TaAlMg2O6 in Fm-3m by MACE-MPA-0 (machine-learned potential) (remark: without LO-TO splitting) => highest-frequency Γ mode without LO–TO splitting 929 cm^-1
BiSbSe3, two-dimensional structure by DFT (PBEsol) (remark: without LO-TO splitting) => highest-frequency Γ mode without LO–TO splitting 201 cm^-1